Simulation summary

## Hf4C3N [R-3m], dilute V solute
PBEsol results
ΔH_sol(V on Hf site): -0.10 eV
solution energy of V on the Hf site at saturation: 1.08 eV
ΔV per V-for-Hf substitution: -6.5 Å^3